{"compound": "As1 Cu1 O5 Ru1", "space_group": "P-1", "method": "r²SCAN", "elastic stiffness constant C45 [GPa]": 3.0, "elastic stiffness constant C46 [GPa]": 4.4, "elastic stiffness constant C56 [GPa]": 8.1}
{"compound": "Al1 La1 Pd6", "space_group": "P4/mmm", "method": "r²SCAN", "ε_2 at 3 eV excluding the intraband (Drude) term": 16, "ε_2 at 5 eV excluding the intraband (Drude) term": 7.7}
{"compound": "C6H10CuN8O6", "space_group": "P-1", "method": "r2SCAN+rVV10", "elastic stiffness constant C24 [GPa]": -8.7, "elastic stiffness constant C25 [GPa]": 3.0, "elastic stiffness constant C26 [GPa]": 8.3, "elastic stiffness constant C34 [GPa]": -18.9, "elastic stiffness constant C35 [GPa]": 13.0, "elastic stiffness constant C36 [GPa]": 6.1}
{"compound": "Sc4CuAu2Ga", "space_group": "R-3m", "method": "r²SCAN", "plasma frequency ω_p [eV]": 4.62, "Fermi-surface rms average of v_F [×10⁵ m/s]": 5.06, "figure of merit ρ_0λ [×10⁻¹⁶ Ω m²]": 12.3, "smallest intraband plasma frequency [eV]": 4.52, "largest principal value of ω_p [eV]": 4.66, "ρλ along the most favorable axis [×10⁻¹⁶ Ω m²]": 12.0}
{"compound": "La3Au2Zn2Ge4", "space_group": "Immm", "method": "r²SCAN", "electronic density of states N(E_F) with SO coupling [per eV per atom]": 0.43}
{"compound": "Ag1 Ba1 Bi1", "space_group": "P-6m2", "method": "r2SCAN+rVV10", "reflectance at 450 nm [%]": 38, "reflectance at 550 nm [%]": 49, "reflectance at 633 nm [%]": 51, "reflectance at 650 nm [%]": 50}
{"compound": "Al1 Bi1 Ge1 O5", "space_group": "Pbam", "method": "r²SCAN", "r2SCAN-calculated gap in the absence of spin-orbit effects [eV]": 2.62}
{"compound": "Ge3 Ni12 Sb1", "space_group": "P4/mmm", "method": "r²SCAN", "ε_2 at 0.5 eV excluding the intraband (Drude) term": 25, "ε_2 at 0.75 eV excluding the intraband (Drude) term": 34, "ε_2 at 1 eV excluding the intraband (Drude) term": 69, "ε_2 at 1.25 eV excluding the intraband (Drude) term": 69, "ε_2 at 1.5 eV excluding the intraband (Drude) term": 55, "ε_2 at 2 eV excluding the intraband (Drude) term": 24}
{"compound": "Al1 Br4 Hg1 K1", "space_group": "Imma", "method": "r2SCAN+rVV10", "magnitude of e²qQ/h at the Al site [MHz]": 3.70, "highest-frequency Al NQR line [MHz]": 1.07}
{"compound": "Cu2 Si2 Sm1", "space_group": "I4/mmm", "method": "r²SCAN", "nearest-neighbour Si–Si distance [Å]": 2.38, "minimum copper–silicon bond distance d_min [Å]": 2.39, "minimum samarium–silicon bond distance d_min [Å]": 3.08}
{"compound": "Se4 Si1 Y5", "space_group": "I4/m", "method": "r²SCAN", "ΔH_f [eV per atom]": -1.9}
{"compound": "C13H13ClN2OS", "space_group": "P-1", "method": "r2SCAN+rVV10", "effective electron mass along a direction 10° from [010] [mₑ]": 4.3, "conduction-band effective mass at 4° from [1−11] [mₑ]": 17}
{"compound": "YMgCrS4", "space_group": "Imma", "method": "r²SCAN", "minimum magnesium–sulfur bond distance d_min [Å]": 2.42, "minimum chromium–sulfur bond distance d_min [Å]": 2.45, "minimum yttrium–sulfur bond distance d_min [Å]": 2.68}
{"compound": "Au4 Ni1 Zn3", "space_group": "P4/mmm", "method": "r²SCAN", "ε_1 at 633 nm": -16, "dielectric loss factor ε″ at 633 nm wavelength": 14}
{"compound": "C9H9NO2", "space_group": "P-1", "method": "r2SCAN+rVV10", "conduction-band density-of-states effective mass [mₑ]": 2.7, "effective density of states in the conduction band at 300 K [cm⁻³]": 1.1e+20, "CB1–CB2 separation [eV]": 0.45, "hole mass [mₑ]": 5.8, "m*_DOS,h [mₑ]": 6.5, "hole effective density of states (Nv) at 300 K [cm⁻³]": 4.1e+20}
{"compound": "F4 Mo1 O2 Rb2", "space_group": "Ama2", "method": "r²SCAN", "average electron effective mass [mₑ]": 18.00}
{"compound": "ordered Mg0.5Zn0.5Pd", "space_group": "P4/mmm", "method": "r²SCAN", "minimum palladium–zinc bond distance d_min [Å]": 2.63, "minimum magnesium–palladium bond distance d_min [Å]": 2.75}
{"compound": "Ir12 Si7 Sr2", "space_group": "P-3", "method": "r²SCAN", "ε_2 at 0.5 eV excluding the intraband (Drude) term": 58, "ε_2 at 0.75 eV excluding the intraband (Drude) term": 37, "ε_2 at 1 eV excluding the intraband (Drude) term": 26, "ε_2 at 1.25 eV excluding the intraband (Drude) term": 31, "ε_2 at 1.5 eV excluding the intraband (Drude) term": 31, "ε_2 at 2 eV excluding the intraband (Drude) term": 22}
{"compound": "Ga5 Mg4 Pd2", "space_group": "P2/m", "method": "r²SCAN", "absorption cross section per unit volume of a small sphere in water from 400 to 700 nm [μm²/μm³]": 11, "absorption cross section per unit volume of a small sphere in water from 700 to 1350 nm [μm²/μm³]": 1.9}
{"compound": "Dy2 Pr1 Te6 Tl3", "space_group": "C2/m", "method": "HSE", "remark": "4f levels left out", "theoretical energy gap [eV]": 0.9}
{"compound": "Ce3 K3 Mg1 Se8", "space_group": "R-3m", "method": "r2SCAN+rVV10", "number of 3p electrons per potassium atom in filled states": 6.0, "K 3p-band center vs. E_F (occupied states) [eV]": -13.78, "number of 5d electrons per cerium atom in filled states": 2.0, "number of 4f electrons per cerium atom in filled states": 1.0, "Ce 4f-band center vs. E_F (occupied states) [eV]": -0.99, "number of 4p electrons per selenium atom in filled states": 4.8}
{"compound": "Cs3Rb3CaCl8", "space_group": "R-3m", "method": "HSE", "theoretical energy gap [eV]": 6.2}
{"compound": "C14H10F3NO", "space_group": "P-1", "method": "HSE", "theoretical energy gap [eV]": 3.9}
{"compound": "Li3DySe3", "space_group": "R-3", "method": "r²SCAN", "average electron effective mass [mₑ]": 1.20}
{"compound": "C10H6AgNO2", "space_group": "C2/c", "method": "r2SCAN+rVV10 shifted to the HSE06 gap", "direct absorption edge (α = 1 μm⁻¹) [eV]": 3.66, "theoretical absorption onset energy minus bandgap [eV]": 0.68, "direct absorption edge (α = 10 μm⁻¹) [eV]": 4.15, "linear absorption coefficient (direct transitions, 589 nm) [per μm]": 0.00, "limiting efficiency of a 0.5-micrometre-thick solar cell based on the direct absorption spectrum [%]": 1.8}
{"compound": "Hf2 Pd1", "space_group": "Fd-3m", "method": "r²SCAN", "main component V_zz of the EFG tensor at Pd [×10²¹ V/m²]": 10.2, "electric field gradient asymmetry η at the palladium nucleus": 0.00, "magnitude of e²qQ/h at the Pd site [MHz]": 163, "highest-frequency Pd NQR line [MHz]": 48.9}
{"compound": "ordered Hf0.5Ti1.5Ru", "space_group": "P4/mmm", "method": "r²SCAN", "(ρλ)_max (worst transport axis) [×10⁻¹⁶ Ω m²]": 18.8}
{"compound": "Ge1 Mn1 Sr1", "space_group": "P4/nmm", "method": "r2SCAN+rVV10", "energy above the ground-state hull [meV/atom]": 0.0, "atomisation energy per atom [eV per atom]": 3.74, "ρ_calc [g/cm^3]": 5.02}
{"compound": "As2 La4 O3 S6", "space_group": "Iba2", "method": "r²SCAN", "average Bader volume per La atom [Å³]": 19.8, "average Bader volume per As atom [Å³]": 23.5, "average Bader volume per O atom [Å³]": 12.9, "average Bader volume per S atom [Å³]": 28.9}
{"compound": "Mn2Pt9Zn", "space_group": "P4/mmm", "method": "r²SCAN", "number of 3d electrons per manganese atom in filled states": 5.5, "Mn 3d-band center vs. E_F (occupied states) [eV]": -2.88, "number of 5d electrons per platinum atom in filled states": 9.0, "Pt 5d-band center vs. E_F (occupied states) [eV]": -3.44, "number of 3d electrons per zinc atom in filled states": 10, "Zn 3d-band center vs. E_F (occupied states) [eV]": -7.16}
{"compound": "S4 Sn1 Sr2", "space_group": "Ama2", "method": "r2SCAN+rVV10", "main component V_zz of the EFG tensor at Sn [×10²¹ V/m²]": 3.97, "electric field gradient asymmetry η at the tin nucleus": 0.52}
{"compound": "Au1 Pt2 Zn3", "space_group": "P4/mmm", "method": "r²SCAN", "reflectance at 450 nm [%]": 49, "reflectance at 550 nm [%]": 59, "reflectance at 633 nm [%]": 70, "reflectance at 650 nm [%]": 72}